Simulation summary

According to r²SCAN, the (112) facet of ZnPt₅P in P4/mmm, no. 123 has a WF of 5.28 eV. According to r²SCAN, the (112) facet of D022 Ga₃Hf in I4/mmm, no. 139 has a WF of 3.98 eV. At the r²SCAN level, the (100) facet of Pt₂ScBa in P2₁/m, no. 11 shows a WF of 1.70 eV. At the r2SCAN+rVV10 level, the (100) facet of Tc₂WY in Fm3̄m, no. 225 shows a WF of 3.71 eV. According to r2SCAN+rVV10, the (110) facet of half-Heusler BiPtLu in F4̄3m, no. 216 has a WF of 3.84 eV. According to r2SCAN+rVV10, the (101̄0) facet of AcS in P6₃/mmc, no. 194 has a WF of 3.14 eV. At the r2SCAN+rVV10 level, the (110) facet of PdMgLiSb in F4̄3m, no. 216 shows a WF of 2.70 eV. According to GGA-PBE, the (110) facet of inverse perovskite PbBa₃O in Pm3̄m, no. 221 has a WF of 1.74 eV.